Compound, Symmetry, Case, Theory, Remark, Result
gaseous HfCl2(OMe)2⁺, -, "doublet, cation of: dichlorodimethoxohafnium", ωB97X-D3(BJ), -, O-Hf-O angle 103 degrees
"single Ir adatom on Ir(110)-(1×2), with missing rows", -, -, RPBE, the same calculation in r2SCAN+rVV10 missed its lab check on barriers, hopping diffusion barrier in the easiest direction 1.159 eV; hopping diffusion barrier in the second easiest direction 1.248 eV
"hydrogenated amorphous silicon carbide (a-SiC:H, 42 at.% H, Si40C44H60 cell)", -, "one triplet O2 molecule, at one supercell's bottleneck, with a closest O–H contact of 2.11 Å and its centre 1.46 Å from the nearest atom of the empty host", rev-vdW-DF2 on r2SCAN+rVV10 geometries, "not checked against measurements; the glass is a bond-switching model; the search can miss sites where the gas takes an electron or reacts; the gas is partly an ion, which semilocal DFT favours; another electronic state may be lower", "barrier to permeation (highest point of the easiest path through the glass, relative to the free gas) 1.48 eV; barrier to diffusion (highest point of the easiest path through the glass, relative to the lowest site) 1.31 eV"
aqueous Si–N bond cleavage in SiF3-NHSiH3 (Si3N4 cluster model) by H2O with the assistance of H3PO4, -, "3 additional explicit H₂O, etchant at 1 mol L⁻¹, associative reaction path", ωB97M-V/SMD//B3LYP-D4, this method missed its lab check, electronic energy of the reactant complex relative to the separated reactants -33.9 kJ/mol; electronic energy of the first intermediate relative to the separated reactants (adduct) -62.0 kJ/mol; electronic energy of the second transition state relative to the separated reactants (2 H transfers) -24.6 kJ/mol; electronic energy of the second intermediate relative to the separated reactants (adduct) -82.9 kJ/mol; electronic energy of the third transition state relative to the separated reactants (Si-O forms) -71.1 kJ/mol; electronic energy of the third intermediate relative to the separated reactants (adduct) -112.5 kJ/mol
Mo(110) bearing 8.0 terrace F per nm², -, "etch step *MoOF + *F → MoOF2(g) (the Mo is an adatom, and takes F from the terrace), 1.12 nm^2 surface supercell", r2SCAN+rVV10, not checked against measurements, reaction energy (to the adsorbed product in its lowest form found) 0.47 eV
amorphous InGaZnO4 of low density (5.24 g/cm³), -, "Ga atom (neighbours O at 1.83, 1.83, 1.86 and 1.88 Å; nearest metal Ga at 2.97 Å; 3.51 Å from the defect) at interstitial H (charge +1; as a hydroxyl; nearest metals In at 2.6 Å, Zn at 2.6 Å, Ga at 2.7 Å, In at 2.8 Å and Zn at 2.8 Å)", r2SCAN ΔSCF, "not checked against measurements; a learned potential made the glass; without the cell's charged background, about 0.2 eV higher per unit of positive charge", core-level Ga 2p binding-energy shift (relative to its element's mean in the defect-free film) 0.17 eV
hydrogen-passivated Si0.5Ge0.5(100)-(2×1) surface with a single H on every dimer atom, -, "reaction Si-H* + aniline → Si-NHPh* + H2, simulation cell cross-section 1.22 nm²", optB88-vdW//r2SCAN+rVV10, not checked against measurements; one random arrangement of the alloy, reaction energy (from the separated reactants to the adsorbed products) -0.65 eV; reaction energy (from the separated reactants to the separated products) -0.57 eV; desorption energy of the gaseous product 0.08 eV
Si dangling bond (backed by three O) with added F near the interface of SiO2 on Si(001) (model 3), -, "in the amorphous SiO2, 3.6 Å away from interface 2", r2SCAN, "one site in one model; the site was built around H, so may be tight; a lower structure may be missing; not checked against measurements", binding energy (positive if bound) relative to a free F atom (charge 0 before and after) 7.04 eV; binding energy (positive if bound) relative to a free F atom (Fermi level at the VBM of Si) 7.04 eV; binding energy (positive if bound) relative to a free F atom (Fermi level at mid-gap of Si) 7.04 eV; binding energy (positive if bound) relative to a free F atom (Fermi level at the CBM of Si) 7.04 eV
Si(110) surface with all other sites capped by H, -, "band of the Si-Si stretch of SiH2 bonded to two Si (mixed with the Si-Si stretch of SiH3 bonded to Si; motion of the slab's own bonds; one mode per cell) at the reacting site after the step Si2H6(g) → Si2H5* + H* (at two bonded surface atoms (bare Si and bare Si)), supercell cross-section 1.3 nm²", PBEsol, the product may have lower forms, mean length of the stretching bonds 2.358 Å
"cubic SiC (3C, F-43m) with 3.12% of the carbon atoms replaced by bismuth (1.5×10²¹ cm⁻³)", -, "without spin-orbit coupling, periodic arrangement of neutral dopant atoms, undoped bulk r2SCAN cell dimensions", HSE06 on r2SCAN geometries, this method missed its lab check, computed change in the band gap (undoped host with as many electrons in jellium) -0.052 eV; optical effective mass (undoped host with as many electrons in jellium) 0.358 m_e; unscreened plasma energy (undoped host with as many electrons in jellium) 2.41 eV
zincblende gallium monoarsenide, F-43m, "S replacing As (S(As)), +1 charge state, excluding phonon scattering by free carriers", HSE06 (partly with r2SCAN force constants) + T-matrix and Boltzmann transport, the same calculation in r2SCAN missed its lab check on dopants that give free carriers; the defect's scattering is probably a little low, lattice thermal conductivity at 300 K (1e17 defects/cm³) 46.2 W/(m K); lattice thermal conductivity at 300 K (1e18 defects/cm³) 46.1 W/(m K); lattice thermal conductivity at 300 K (1e19 defects/cm³) 45.3 W/(m K); lattice thermal conductivity at 300 K (1e20 defects/cm³) 39.1 W/(m K); lattice thermal conductivity at 300 K (1e21 defects/cm³) 22.1 W/(m K)
cubic cadmium(II) telluride (CdTe), F-43m, "three-layer twin on (111), both interfaces combined", HSE06 on r2SCAN geometries, -, step in an electron's potential energy across the fault (going towards the cation face) 0.017 eV
amorphous SiO2 with a surface OH concentration of 4.1 × 10¹⁴ cm⁻², -, "etch step (*O)2SiF2 + HCl(g) → (*O)SiClF2 + *OH (HCl breaking the Si-O back bond; once the site has reacted with 1 HF), initial Si site coordination: 2 F at 1.57/1.58 Å + 2 O at 1.59/1.61 Å, A_cell = 1.45 nm²", r2SCAN+rVV10, "one patch of a glass that a learned potential made; one site of one small amorphous model; the surface is metastable, as it has a lower form", Si-Cl distance at the transition state (a bond that the reaction forms) 2.57 Å; O-H distance at the transition state (a bond that the reaction forms) 1.11 Å; Cl-H distance at the transition state (a bond that the reaction breaks) 1.69 Å; Si-O distance at the transition state (a bond that the reaction breaks) 1.74 Å; lower bound on the transition state's imaginary frequency 318 cm-1
4H-carborundum, -, "Na replacing Si (Na(Si)), 4H polytype, quasicubic silicon site, -3 charge state", HSE06, "from a small supercell, whose images affect the defect strongly", distance from Na to C (the 3 nearest C) 2.16 Å; stretching force constant between Na and C (the 3 nearest C) 6.8 eV/Å²; distance from Na to C (the 4th nearest C) 2.18 Å; stretching force constant between Na and C (the 4th nearest C) 6.1 eV/Å²
monoclinic HfO2, P21/c, "interstitial H next to interstitial H, charge 0, C1 symmetry, local vibrational mode: the highest of 4, mainly a stretch of H-H", RPBE at r2SCAN's lattice, -, harmonic wavenumber 4204 cm-1
bare tungsten(110), -, "H2O adsorbed on a full inhibitor layer of methanesulfonic acid (bound by MeSO3H → CH3SO3* + ½ H2; 6.1 per nm²), surface cell area 1.48 nm², p = 10 Pa", transition-state theory on optB88-vdW//r2SCAN+rVV10, r2SCAN+rVV10 missed its lab check on layers' densities and losses; includes a rearrangement of the surface, "log10 of the equilibrium fractional coverage by the intact molecule, ignoring reactions (250 °C) -0.1"
the fcc Cu(111) / 2 atomic planes of bcc Mo(110) / fcc Cu(111) junction, -, "listed from the bottom up, matched at 10:8:10 surface cells, strained by up to 1.1%, each crystal's close-packed rows turned from the last one's by 6° then 6°, the two leads twinned", LAK + Landauer transport, the same calculation in r2SCAN missed its lab check on sharp joins of pure metals; an idealized interface, specific resistance 0.518 fΩ m²; mean electron reflection probability 36.5 %; Landauer conductance per area 0.7053 ×10¹⁵ S/m²
formation of neutral [Co(C2H3O2)(OH)(H2O)4] and H⁺ from the [Co(C2H3O2)(H2O)5]⁺ cation in water, -, "ligand, in any protonation state: acetate", r2SCAN-D4/SMD//B3LYP-D4 with 12 explicit outer waters, the same calculation in ωB97M-V/SMD missed its lab check; the method's mean absolute error on like measurements is 2.6 log units, pKa at 25 °C 5.7
gas-phase dissociation BH2(tBu)⁺ (rearranged) → BH2 + tBu⁺, -, -, ωB97M-V//ωB97X-D3(BJ), not checked against measurements, dissociation energy at 0 K 1.63 eV
the gas-phase dissociation Ni(C2Me2)(CO)3 → Ni(CO)3 + MeC≡CMe, -, C2Me2: 2-butyne, PBE0-D3(BJ)//ωB97X-D3(BJ), not checked against measurements, bond dissociation energy at 0 K 0.58 eV
clean tungsten (110) versus OH-terminated amorphous SiO2 (4.1 OH/nm²), -, "initial uptake of bis(cyclopentadienyl)dimethylhafnium after the inhibitor 3-hexyne (100 Pa; a layer with a one-molecule gap in each cell wherever it stays), precursor pressure at the surface 10 Pa", transition-state theory on r2SCAN+rVV10 (no better than guessing on published processes), "this method missed its lab check on sticking probabilities; first steps on ideal surfaces, not a film's selectivity; one patch of a glass that a learned potential made; the limits are for a further step that takes 1 s or no time; the slab has a lower form; this approach missed its lab check on selectivity; uptake on W(110) is rough", lower limit of log10 of the uptake rate on W(110) over that on SiO2 (350 °C) -22.3; upper limit of log10 of the uptake rate on W(110) over that on SiO2 (350 °C) -21.3
bare copper(111), -, "reaction HfCp(NMe2)3 → Hf(C5H5)(NMe2)2* + NMe2* (HfCp(NMe2)3 = (cyclopentadienyl)tris(dimethylamido)hafnium) at a full inhibitor layer of methanethiol (bound by MeSH → CH3S* + ½ H2; 6.1 per nm²), less one molecule per cell,, surface cell area 1.48 nm², p = 10 Pa", transition-state theory on r2SCAN+rVV10, "not checked against measurements; an unconfirmed saddle; the inhibitors move aside, over an unknown barrier; with estimated vibrations", log10 of the prefactor of the reaction from the adsorbed state in s⁻¹ (250 °C) 9.8; log10 of the rate constant of the reaction from the adsorbed state in s⁻¹ (250 °C) -6.3
gaseous PMe2(OtBu)⁺, -, "doublet, cation of: (tert-butoxy)dimethylphosphine", ωB97X-D3(BJ), -, zero-point energy 5.533 eV
the gas-phase reaction SiI3OCH(CH3)2 → SiI2OCH(CH3)2 + I, -, -, RPBE//PBE0-D3(BJ), not checked against measurements, reaction enthalpy at 298 K 241.0 kJ/mol
"one Co atom on a free-standing 1H-MoSe2 sheet with a MoSe3 vacancy complex cut from the top side, three Se neighbours of the missing Mo being absent", -, -, RPBE on r2SCAN+rVV10 geometries, the same calculation in r2SCAN+rVV10 missed its lab check, "binding energy (at its deepest site, against the free atom, positive if bound) 4.52 eV; energy relative to an adatom on the pristine sheet (at its deepest site) -2.94 eV"
cleavage of the Si–O bond by HF in water for the Si(OH)3-OGe(OH)3 cluster model of oxidized SiGe, -, "3 additional explicit H₂O, etchant at 1 mol L⁻¹, associative reaction path", PBE0-D3(BJ)/SMD//B3LYP-D4, this method missed its lab check; the change with temperature is unreliable, "log10 of the Eyring rate per bond in s⁻¹ (80 °C, 1 mol/L of etchant) 3.9"
aqueous C3H3N2⁻, -, "singlet; ligand, in any protonation state: imidazole", B3LYP-D4/C-PCM with no outer waters, -, zero-point energy 152.1 kJ/mol
gas-phase reaction [AlH2(OtBu)]2 → 2 AlH2(OtBu), -, -, a collision-limit estimate on ωB97M(2)//PBE0-D3(BJ), not checked against measurements, log10 of an upper bound on the high-pressure rate constant in s⁻¹ (200 °C) -7.2; log10 of an upper bound on the high-pressure rate constant in s⁻¹ (300 °C) -2.3; log10 of an upper bound on the high-pressure rate constant in s⁻¹ (400 °C) 1.2
"near-interface Si dangling bond (back bonds: 2 Si, 1 O) in HfSiO4 on Si(001)", -, "0.7 Å into the Si from interface 1, the upper (001) face of Si against HfSiO4, total charge 0, reaction: Si• + H2 → Si-H + H", r2SCAN + harmonic transition-state theory, "one path at one site in one model; the released atom ends up bonded, not free; the products have a lower arrangement; only H's modes are counted; no tunnelling; the same calculation in HSE06 missed its lab check", "kinetic isotope effect on the reverse rate, hydrogen over deuterium (at 125 °C) 4.2; kinetic isotope effect on the reverse rate, hydrogen over deuterium (at 400 °C) 2.3"
adsorbed CH3C5H4 layer on rhodium (211), -, cell cross-section 1.07 nm^2, rev-vdW-DF2, -, work function (0.9 per nm²) 4.40 eV; mean Bader charge per adsorbate (0.9 per nm²) -0.12 e; work function (1.9 per nm²) 3.94 eV; mean Bader charge per adsorbate (1.9 per nm²) -0.20 e; work function (2.8 per nm²) 3.68 eV; mean Bader charge per adsorbate (2.8 per nm²) -0.24 e
MgCp2 adsorbed on bare C54-TiSi2(001), -, "intact molecule, surface coverage 0.64 nm^-2", optB88-vdW, "partly dissociated, with a bond stretched by over 18%; the thin slab distorts; the surface is metastable, as it has a lower form", shortest bond from adsorbate C to surface Ti 2.42 Å
the aqueous cleavage of the Al-O bond of Al(OH)2(H2O)-OSi(OH)3 (a cluster model of a silicate of Al) by HBr, -, "3 further explicit waters, etchant at 1 mol/L, its parts already together, a path on which the metal first binds the new group", PBE0-D3(BJ)/SMD//B3LYP-D4, "this method missed its lab check; the change with temperature is unreliable; the metal has fewer neighbors than in many solids, so may react far more easily than its film; the metal may hold too few waters; ωB97M-V's barriers on metals are below measured ones; forms with a further bridge, which can be much lower, were left out", "log10 of the Eyring rate per bond in s⁻¹ (80 °C, 1 mol/L of preassociated etchant) 4.1"